Computed values

lithium copper arsenide Li₂CuAs in P6₃/mmc, hexagonal by DFT (r2SCAN) => unscreened plasma energy of free electrons 2.14 eV, least unscreened plasma energy over polarisations 1.49 eV, lowest plasmon 0.74 eV, width of clear window above plasmon 0.57 eV, sunlight absorbed by an opaque piece 69 %, daylight through a 10 nm film 48 %
Rh-Cu compound Rh₄Cu₃ in I4/mmm, tetragonal by DFT (r2SCAN) => unscreened plasma energy of free electrons 5.07 eV, least unscreened plasma energy over polarisations 4.50 eV, plasmonic quality −ε1/ε2 at 633 nm 0.66, sunlight absorbed by an opaque piece 25 %, daylight through a 10 nm film 14 %, width of hyperbolic range 0.00 eV
yttrium silver selenide Y₂AgSe in R-3m, rhombohedral by r²SCAN+rVV10 => unscreened plasma energy of free electrons 3.32 eV, least unscreened plasma energy over polarisations 3.06 eV, lowest plasmon 12.59 eV, sunlight absorbed by an opaque piece 50 %, daylight through a 10 nm film 49 %, width of hyperbolic range 0.00 eV
Y4NbN5 in I4 by DFT (r2SCAN) => unscreened plasma energy of free electrons 4.25 eV, least unscreened plasma energy over polarisations 3.98 eV, lowest plasmon 1.77 eV, width of clear window above plasmon 0.00 eV, sunlight absorbed by an opaque piece 53 %, daylight through a 10 nm film 79 %